Formula & Symmetry & System & Functional & Remark & Result \\
\hline
CH3NH2 adsorbed on the Al-terminated θ-CuAl2(001) surface & - & - & detailed balance with unit sticking on RPBE//rev-vdW-DF2 & the same calculation in rev-vdW-DF2 missed its lab check on binding energies & log10(kd/s⁻¹) for desorption at 200 °C 10.7; log10(kd/s⁻¹) for desorption at 300 °C 11.6; log10(kd/s⁻¹) for desorption at 400 °C 12.3 \\
the gas-phase dissociative ionization e⁻ + Si(SiH3)3 → Si(SiH3)2⁺ + SiH3 + 2 e⁻ & - & - & PBE0-D3(BJ)//ωB97X-D3(BJ) & not checked against measurements & thermochemical onset at 0 K 10.54 eV \\
zinc-blende InAs & F-43m & Cl on As's site, charge +2, no free-carrier scattering & PBEsol (partly with r2SCAN force constants) + T-matrix and Boltzmann transport & the same calculation in r2SCAN missed its lab check on dopants that give free carriers; the defect's scattering is probably a little low; the host's gap nearly or wholly closes in this functional & phonon thermal conductivity at room temperature and a defect density of 1 × 10¹⁷ cm⁻³ 20.8 W/(m·K); phonon heat conductivity for 1 × 10¹⁸ defects per cubic centimetre at room temperature 20.4 W/(m·K); lattice thermal conductivity κl (300 K, 1e19 defects/cm³) 17.6 W/(m·K); lattice thermal conductivity (LTC) with 1 × 10^20 defects/cm^3 at room temperature 10.4 W/(m·K); lattice thermal conductivity at room temperature for a defect concentration of 1 × 10²¹ cm⁻³ 4.33 W/(m·K) \\
Mo & Im-3m & tensile loading in the [221] direction, uniaxial stress state & PBEsol & not checked against measurements; in r2SCAN an instability sets in before the peak & nominal tensile strain at the stress maximum 23.5 % \\
an O vacancy in a stack of amorphous HfO2 between Ti3AlC(001) electrodes & - & 3.6 Å from the electrode's outer plane at interface 2, in the amorphous HfO2, at a site bonded to 3 Hf, 7.2×10¹³ per cm² & r²SCAN & one site in one model & electrons donated by the defect to the electrode (Bader) 0.00; minimum Hf–Hf separation across the vacancy 3.26 Å \\
O_i point defect near the SiO2-on-Si3N4 interface & - & 1.9 Å into the amorphous SiO2 from interface 1, bonded to 2 Si at charge +2, bonded to 2 Si at charge -2, Fermi level at the VBM of amorphous Si3N4, against O2 molecules & HISS & one site in one model; includes a wider rearrangement of the stack; the defect moves or rebonds away from this site; not converged with the cell's size; not checked against measurements & ΔHf (q = +2) -3.09 eV; ΔHf (q = +1) -2.48 eV \\
gas-phase dissociative electron attachment e⁻ + Ti(OEt)2 → Ti(OEt) + OEt⁻ & - & - & B2GP-PLYP-D3(BJ)//ωB97X-D3(BJ) & not checked against measurements; a ground state's spin is unsure & thermochemical onset at 0 K 3.50 eV \\
bare monoclinic HfO2(001) & - & O atom (bonded to Mo, and to Hf of the surface) of intact adsorbed MoO2Cl2, coverage 0.95 per nm² & r2SCAN ΔSCF on r2SCAN+rVV10 geometries & its lab check passed, but had no case like this; the surface is metastable, as it has a lower form; partly dissociated, with a bond stretched by over 18%; at best metastable, as a reacted form is lower; a bond of the surface opens & O 1s XPS peak position on a binding-energy scale zeroed at the adsorbate-free surface's vacuum level and calibrated with one measured line 536.39 eV; EB(O 1s) − EB(substrate O 1s) 0.34 eV; O 1s XPS shift due to initial-state effects, measured from the substrate's own peak 0.56 eV; final-state (screening) contribution to the O 1s binding energy shift from the substrate line -0.22 eV \\
amorphous WO3 slab with a surface OH density of 4.1 per nm², modeling the native oxide on tungsten & - & (cyclopentadienyl)trimethoxohafnium adsorbed, 1.46 nm² supercell & rev-vdW-DF2//r2SCAN+rVV10 & not checked against measurements; a structure isn't fully relaxed; one patch of a glass that a learned potential made; the adsorbed molecule has a nearly broken bond & molecular E_ads, negative for exothermic adsorption -1.64 eV \\
amorphous InGaZnO4 (a-InGaZnO4) & - & O atom (bonded to 1 Ga and 2 Zn at 1.82 to 1.93 Å), defect-free, melt-quenched sample 1 & HSE06 on r2SCAN geometries & such values missed their lab check; a learned potential made the glass & nuclear quadrupole coupling constant C_Q of ¹⁷O 5.10 MHz \\
gas-phase ion-pair formation e⁻ + HfMeCl2 → HfMeCl⁺ + Cl⁻ + e⁻ & - & - & r2SCAN-D4//ωB97X-D3(BJ) & not checked against measurements & thermochemical onset at 0 K 8.66 eV \\
diamond cubic Si & Fd-3m & substitutional As atom complexed with an interstitial C atom, Cs-symmetric defect, net charge -1 & r²SCAN & - & average C–Si bond length (2 bonds of the defect C, 64-site supercell, single k-point) 1.807 Å; total spin magnetic moment 0 μ_B \\
O interstitial in amorphous In-Ga-O (In:Ga = 1:2) & - & at a site where it rests at charge 0 as a peroxide ion, with O bonded to Ga at 1.82 Å, and O bonded to Ga at 1.81 Å, Ga at 2.22 Å & HISS & a learned potential made the glass; not checked against measurements, and a related check on crystals missed; a single hole may be bound too weakly; one site in one model; includes a lasting rearrangement of the glass; a lower form of another sort isn't counted & effective correlation energy U_eff -1.52 eV \\
(2×2)-O_fcc/Ir(111) at θ_O = 0.25 & - & O atom (bonded to O, and to 2 Ir of the surface) of intact adsorbed O3, surface concentration Γ = 0.98 nm⁻² & PBEsol ΔSCF on r2SCAN+rVV10 geometries & at best metastable, as a reacted form is lower & Fermi-referenced O 1s XPS binding energy calibrated to a single measured peak 531.94 eV \\
the gas-phase reaction Mo(OEt)6 + H2O → Mo(OH)(OEt)5 + EtOH & - & - & ωB97M(2)//PBE0-D3(BJ) & not checked against measurements; the barrier from the reactants' complex may be much higher & enthalpy of activation, ΔH‡, at T = 298 K for a single step, with separated reactants as the zero of enthalpy 58.5 kJ/mol \\
bare W(110) slab & - & reaction MoCp2H2 → MoH(C5H5)2* + H* (MoCp2H2 = bis(cyclopentadienyl)dihydridomolybdenum) at a full inhibitor layer of acetylacetone (enol) (bound by Hacac → C5H7O2* + ½ H2; 2.7 per nm²), less one molecule per cell,, surface cell area 1.48 nm², p = 10 Pa & transition-state theory on rev-vdW-DF2//r2SCAN+rVV10 & not checked against measurements; an unconfirmed saddle; with estimated vibrations & log10(k_rev/s⁻¹) at 250 °C 12.6; log10 of the reactive uptake coefficient at 250 °C 0.0 \\
gas-phase dissociative electron attachment e⁻ + GeH2(NMe2)2 → GeH2(NMe2)⁻ + NMe2 & - & - & B2GP-PLYP-D3(BJ)//ωB97X-D3(BJ) & not checked against measurements & thermochemical onset at 0 K 1.59 eV \\
4H-SiC & - & Cu replacing Si, ground-state structure at each charge state q & r²SCAN & not checked against measurements & V_rel (q = -1, EF = VBM) 3.6 Å3; relaxation volume of the defect with charge -1, electron chemical potential at the CBM 3.2 Å3; change in formation energy per unit tensile biaxial strain in the (001) plane for charge state -1 with the Fermi level at the valence band maximum 6 meV/%; ∂E_form/∂ε for [100] uniaxial loading with free lateral relaxation, tensile strain positive, charge -1, Fermi energy at the VBM 2 meV/% \\
gas-phase reaction HfI4 + B(OH)(OSiH3)2 → Hf(OB(OSiH3)2)I3 + HI & - & second reactant: a molecular model of boron's hydroxyl; surface modeled: silica & ωB97M-V//ωB97X-D3(BJ) & not checked against measurements; the new group bends back onto the metal, which a surface may not allow & reaction enthalpy ΔHr (298 K) -21.7 kJ/mol; ΔG_rxn (100 °C, 1 bar) -16.3 kJ/mol; ΔG_rxn (200 °C, 1 bar) -14.4 kJ/mol; ΔG_rxn (300 °C, 1 bar) -12.5 kJ/mol; ΔG_rxn (400 °C, 1 bar) -10.6 kJ/mol \\
gaseous BBr2⁻ & - & singlet, anion of: boron dibromide & ωB97X-D3(BJ) & - & Hirshfeld charge on B -0.31 e; net charge on each Br atom from Hirshfeld population analysis -0.34 e \\
initially bare AlN(10-10), after adsorbing 4.3 Cl per nm² & - & 0.93 nm² cell & rev-vdW-DF2//r2SCAN+rVV10 & a rebuilt layer, which a real surface needn't reach & vacuum-level shift ΔE_vac from the unmodified surface, with the slab-interior potential as reference 1.54 eV \\
the reaction CuCl* + SiH3* → Cu* + SiH3Cl* on Cu(111) & - & - & RPBE//rev-vdW-DF2 & this method puts whole depositions too far uphill & reaction energy at infinite separation of the adsorbed species 0.53 eV \\
amorphous InGaZnO4 capped with amorphous SiO2 & - & O atom (bonded to 1 H at 0.97 Å, 1 Zn at 2.13 Å and 2 In at 2.25 to 2.29 Å; bonded to the added H; 2.4 Å into the amorphous InGaZnO4 from the interface) at a Ga vacancy with added H (charge 0; 2.8 Å into the amorphous InGaZnO4 from the interface) in a stack & HSE06 & one small model of the interface; includes a wider rearrangement of the stack & IAO atomic charge of oxygen in the electronic ground state -0.85 e \\
CH3CH2CHC_ads → CH3CHCHC_ads + H_ads on silicon-terminated NbSi2(10-12) & - & - & rev-vdW-DF2 & - & stretched C-H bond length in the TS geometry (bond breaking) 1.66 Å; absolute value of the transition-state imaginary frequency, frozen slab 629 cm⁻¹; net Bader charge of the adsorbate at the transition state -1.67 e; ZPE difference between transition state and initial state -0.17 eV \\
a single P adatom on graphene & - & - & r2SCAN+rVV10 & this method missed its lab check on barriers; functionals disagree on its spin & Ed (hopping, easiest direction) 0.002 eV \\
exchange reaction SiH2I2(g) + Al(CH3)3(g) → SiHI2CH3(g) + AlH(CH3)2(g) & - & - & r2SCAN-D4//ωB97X-D3(BJ) & not checked against measurements & Δ‡H at 298 K (singlet PES, referenced to separated reactants) 50.4 kJ/mol \\
wurtzite AlN alloyed with Ga and Lu at 16.7% and 16.7% of the cation sites, respectively & - & 0 GPa, Al32Ga8Lu8N48 quasirandom supercell, single configuration & r2SCAN+rVV10 & - & mass density 5.296 g/cm3; effective polar phonon frequency for E ⊥ c 604 cm⁻¹; ω_eff,∥ of the polar phonons (∥ c) 536 cm⁻¹ \\
single Ti atom on freestanding 1T-PtSe2 monolayer with one Se vacancy in the top Se layer & - & in its adsorbed configuration, reached from the upper face & r2SCAN+rVV10 & - & net Bader charge of Ti 1.52 e; Hirshfeld spin moment of Ti 0.00 μ_B; total magnetic moment 0 μ_B; minimum Ti–Pt distance 2.41 Å \\
interstitial H in amorphous In-Ga-Zn-O with an In:Ga:Zn atomic ratio of 10:1:1 & - & Fermi energy at EC, chemical potential set by ½H2 & HSE06 & a learned potential made the glass; not checked against measurements & sample-to-sample standard deviation of the lowest-energy-site formation energy, charge state +1 0.11 eV; SD over samples of E_f at the most stable site (q = -1, hydride only at q = -1) 0.18 eV \\
perovskite-type SrTiO3 with 2 Nb on the Ti sublattice and 1 vacancy on the Sr sublattice per 4 formula units & - & lowest-energy configuration found, zero stress, space group C2, pseudocubic axes with a ≤ b ≤ c & r2SCAN+rVV10 & not checked against measurements & lattice parameter a 3.902 Å; b-axis length 3.934 Å; length of lattice vector c 3.946 Å; V/f.u. 60.58 Å3; ⟨B–X–B⟩ angle (B = octahedral cation, X = bridging anion) 170.3 deg \\
gaseous Rh(NH3) & - & name: amminerhodium & ωB97M-V without VV10//ωB97X-D3(BJ) & - & permanent dipole moment (PDM) 2.73 D \\
reaction Rh(EtCp)(cod)(g) + 9/2 CH3CH(CH3)OH(g) → Rh(s) + 9/2 CH3C(CH3)O(g) + 15/2 C2H4(g) & - & cod: 1,5-cyclooctadiene & ωB97M-V with measured sublimation enthalpies & this method missed its lab check & ΔHr at 298 K 4.84 eV \\